Simulation summary

At the r2SCAN level, PdNiGe2 (P21/m) (-1.2% strain applied along the [001] axis) shows a lattice constant a of 5.560 Å, a lattice constant b of 3.536 Å, a lattice constant c of 5.978 Å, a density of 8.771 g/cm³, a mean distance to the nearest neighbour of 2.390 Å and a shortest distance from Pd to its first shell of neighbours of 2.496 Å. According to r2SCAN, Ba2SrIrSe6 (Fm-3m) has a lattice constant a of 10.62 Å, a density of 5.696 g/cm³ and a mean distance to the nearest neighbour of 2.755 Å.